compound & system & functional & remark & core-level C 1s binding-energy shift (relative to C bonded to H, 2 C and Pt in gaseous Pt(MeCp)Me3, 1.43, 1.43 and 2.33 Å from its heavy neighbours, after adding the adsorbate-free surface's work function) [eV] \\
\hline
bare Mo(110) slab & C atom (bonded to H and 2 C) of intact adsorbed Pt(MeCp)Me3, adsorption density 0.89 nm⁻² & RPBE ΔSCF on r2SCAN+rVV10 geometries & not checked against measurements; partly dissociated, with a bond stretched by over 18% & -1.75 \\